Calculated properties

Compound; Symmetry; Theory; Formation energy [eV/atom]
C4H18Cl4MnN8O4; P21/c; r2SCAN+rVV10; -0.71
MgNi3P4O14; P21/c; r2SCAN+U; -2.25
Cr2Zr4Ge5; Ibam; r²SCAN; -0.62
NbSrO3; P4/mbm; r²SCAN; -3.10
UAc2KS6; R3; r2SCAN+rVV10; -2.02
SnZnNa2O4; P2/m; r²SCAN; -1.82
La3AsO3; R-3; r²SCAN; -3.07
Ba3PbS4O16; Pm; r²SCAN; -2.23